Calculated properties

| compound | system | theory | remark | log10 D$_{eff}$ [cm²/s] (T = 100 °C, E$_F$ = CBM, trapping at q = 0) | log10 D$_{eff}$ [cm²/s] (T = 200 °C, E$_F$ = CBM, trapping at q = 0) | log10 D$_{eff}$ [cm²/s] (T = 300 °C, E$_F$ = CBM, trapping at q = 0) | log10 D$_{eff}$ [cm²/s] (T = 400 °C, E$_F$ = CBM, trapping at q = 0) |
|---|---|---|---|---|---|---|---|
| O vacancy in a-InGaZnO$_4$ (quench rate 3 K/ps) | independent structural model 7 with 168 atoms | DD-PBE0 + transition-state theory with r2SCAN prefactors | a learned potential made the glass; not checked against measurements | -34.3 | -27.3 | -22.7 | -19.4 |